compound	space group	case	functional	remark	result
rhombohedral ordered Sn₀.₂₅Si₀.₇₅C	R3m, rhombohedral	(112̄0) slab, d_slab = 8.1 Å	GGA-PBE	-	mean distance to the closest neighbouring atom 1.880 Å; geometric slab thickness excluding atomic radii 7.312 Å; min. internuclear distance 1.775 Å
scheelite-type lead molybdate	-	(001) slab, d_slab = 6.0 Å	HSE06@PBE	-	ionization potential 7.88 eV
hexagonal Nb1 S2 Se2 W1	P6̄m2, hexagonal	neutral Se antisite on the W site (Se_W), 24-atom host supercell	PBE+D3(BJ)	-	average outward breathing displacement of the defect's nearest neighbours 0.103 Å; largest displacement of a host atom 0.143 Å
trigonal Ag1 Cu1	P3m1, trigonal	-	GGA-PBEsol	-	heat of formation 0.10 eV atom⁻¹
monoclinic Ge1 O12 Si4 Sn1	C2, monoclinic	-	GGA-PBE	-	cell volume per atom 13.9 Å^3/atom
KNa2SbS4	I-42m	-	SevenNet-l3i5 (machine-learned potential)	-	heat of formation -0.82 eV atom⁻¹
Ga2AsP	Cm	(010) surface, 11.7 Å film	rSCAN	-	E_vac − E_CBM 3.95 eV
C	-	B substituting for C in a sheet, 3.12% B	HSE03	doubtful: differences from other cells or methods may come from unequal k-meshes, smearings or other settings	net magnetic moment of the simulation cell (spin only) 0.500 Bohr magnetons; maximum atom-resolved spin moment 0.030 Bohr magnetons
TaSiC2	P3m1	Al substituting for Si (site 3 of 3), 16.7% Al	GGA-PBE	-	a-axis length 3.248 Å; lattice constant c 16.54 Å; mean dopant-site bond length (CN = 4) 1.999 Å; ΔV_atom/V_atom 1.257 %
cubic Al1 Li2 Pd1	F4̄3m, cubic	-	GGA-PBEsol	-	DOS near EF (about ±0.2 eV) 0.376 states/eV per atom; ⟨vF⟩ 8.342 10⁵ m/s
monoclinic Hf1 Ta1 Te4	P2/m, monoclinic	-	r²SCAN+D3(BJ)	-	a-axis length 6.625 Å; cell parameter along the b axis 3.815 Å; lattice constant c 6.798 Å
orthorhombic Al4 Mo1 Ti1	Amm2, orthorhombic	W dopant on a Ti site (W_Ti), (010) biaxial strain ε∥ = -1% (ordered-cell indexing), 25% W	GGA-PBEsol	-	DOS near EF (about ±0.4 eV) 0.616 states/eV per atom
monoclinic ordered Ge₀.₅Si₀.₅O₂	C2, monoclinic	-	PBEsol0	-	calculated band gap 6.56 eV
monoclinic Ge1 Hf1 N8 Si4	Pm, monoclinic	-	GGA-PBEsol	doubtful: the cell and its end members may not have kept one structure	ΔH_mix relative to GeSi₂N₄ (P21/m) and HfSi₂N₄ (P21/m) 32.80 meV atom⁻¹
monoclinic ordered Cd₀.₅Zn₀.₅Cl₂	C2/m, monoclinic	two-dimensional crystal, layer count 1	HSE06@PBE	-	E_vac − E_CBM 3.38 eV
cubic diruthenium phosphide (Ru₂P)	Fm3̄m, cubic	-	GGA-PBEsol	-	DOS near EF (about ±0.4 eV) 1.121 states/eV per atom
monoclinic Ba1 I1 P1	Cc, monoclinic	(010) slab, d_slab = 10.2 Å	r²SCAN	doubtful: the cells may differ in a second way, such as a distortion that only some of them made, so their differences needn't come from the stated change	specific surface energy -0.43 J/m2
monoclinic Al8 Nb2 Ta1 Ti1	Cm, monoclinic	-	PET-OMAD-S (machine-learned potential)	-	cell volume per atom 15.8 Å^3/atom
beta-silicon carbide	-	(110) slab, d_slab = 14.0 Å, hydrogen termination	RPBE+D3	-	E_vac − E_CBM 3.30 eV
rutile tungsten dioxide	-	(001) slab, d_slab = 5.3 Å	GGA-PBEsol	-	specific surface energy 1.52 J/m2
PtSn4	Ccce	(001) surface, 6.4 Å film	LDA	-	mean distance to the closest neighbouring atom 2.627 Å; geometric slab thickness excluding atomic radii 5.009 Å; min. internuclear distance 2.603 Å
orthorhombic ordered W₀.₅Mo₀.₅	Cmmm, orthorhombic	(100) slab, d_slab = 7.9 Å	GGA-PBE	-	E_vac − EF 4.04 eV
Sr2CrHfO6	Fm-3m	Rh substituting for Cr, 1 in 4	r²SCAN	doubtful	DOS near EF (about ±0.4 eV) 0.294 states/eV per atom; DOS spin polarization near EF 95.72 %; net magnetic moment of the simulation cell (spin only) 4.993 Bohr magnetons; maximum atom-resolved spin moment 2.080 Bohr magnetons
orthorhombic Al1 As1 Pd1 Ti1	Pmn2₁, orthorhombic	Zn dopant on a Pd site (Zn_Pd), 12.5% Zn doping	GGA-PBE	-	DOS near EF (about ±0.4 eV) 0.729 states/eV per atom
trigonal Mg2 S3 Se1 Zn2	P3m1, trigonal	(112̄0) slab, d_slab = 5.9 Å	r²SCAN	-	specific surface energy 0.57 J/m2
tetragonal ditantalum silicide (Ta₂Si)	I4/mcm, tetragonal	-	r²SCAN	-	DOS near EF (about ±0.4 eV) 0.542 states/eV per atom
A15 Mo₃Ga	-	neutral Mo antisite on the Ga site (Mo_Ga), Ga-rich limit, 32-atom supercell	GGA-PBE	-	defect formation enthalpy ΔHf 1.64 eV
monoclinic ordered W₀.₅Mo₀.₅O₃	Pm, monoclinic	two-dimensional crystal, thickness of 2 layers	HSE06@PBE	-	calculated minimum vertical band gap 3.198 eV
TiTaC	P3m1	(11-20) surface, 9.2 Å film	GGA-PBEsol	-	specific surface energy 3.26 J/m2
Al2 Co1	-	(001)-oriented film, thickness ~8 Å, Ti replacing the outermost Al atoms	GGA-PBEsol	-	net magnetization 0.62 Bohr magnetons per atom
ZnSiO3	R32	Ga substituting for Si, 1 in 8	MACE-MPA-0 (machine-learned potential)	-	substitutional energy 2.37 eV
rhombohedral C1 Hf2 O1	R3̄m, rhombohedral	-	r²SCAN	-	DOS near EF (about ±0.2 eV) 0.249 states/eV per atom